We ran HSE06-D3(BJ)//r2SCAN+rVV10 on the reaction Ga(CH3)3(g) → Ga(CH3)2* + CH3* (dissociative adsorption; Ga(CH3)2 goes to the P atom and CH3 to the In atom) at the two atoms of one dimer (bare In and bare P) on InP (001) (clean, 2x4 mixed-dimer reconstruction) (2.77 nm² cell) (remark: not checked against measurements) and found that its adsorption energy before reaction, E(adsorbed) − E(separated) is -1.01 eV and its ΔE_rxn from the separated reactants to the product is -1.32 eV. We ran r2SCAN+rVV10 on the reaction O-H* + SiMe3(NC4H8) → O-SiMe3* + pyrrolidine (first ligand exchange) on hydroxylated α-Al2O3(0001) with 15.3 bridging OH/nm² (1.37 nm² cell) and found that its zero-point energy correction to the activation energy from the adsorbed state is 0.00 eV, its ZPE contribution to the saddle-point energy relative to the separated reactants is -0.01 eV, its ZPE contribution to the adsorption energy of the precursor state before reaction is -0.01 eV and its zero-point energy correction to the reaction energy from the separated reactants to the separated products is 0.02 eV. When the gas-phase dissociative ionization e⁻ + W(vinyl)F5 → W(vinyl)F4⁺ + F + 2 e⁻ is calculated with PBE0-D3(BJ)//ωB97X-D3(BJ) (remark: not checked against measurements), the minimum energy thermochemically required for the reaction at 0 K is 12.30 eV. We ran scalar-relativistic PBE0 on an isolated Nb⁰–Re⁰ atom pair (lowest electronic state found, relative to the separate atoms) (remark: not checked against measurements; lacks spin-orbit coupling, which matters here) and found that its pair interaction energy at an interatomic distance of 1.1 Å is 129.2 eV, its pair interaction energy at an interatomic distance of 1.2 Å is 75.67 eV, its pair interaction energy at an interatomic distance of 1.3 Å is 42.84 eV, its pair interaction energy at an interatomic distance of 1.4 Å is 22.66 eV, its pair interaction energy at an interatomic distance of 1.5 Å is 10.46 eV and its pair interaction energy at an interatomic distance of 1.6 Å is 3.310 eV.